First-principles data

Mo1 O6 Zr2 (space group P-1) by r2SCAN+U (remark: the magnetic order is undecided) -> maximum local magnetic moment 1.15 Bohr magnetons, μ_0M_s 0.23 T, E(lowest non-FM order) − E(FM) 0.0 meV per magnetic atom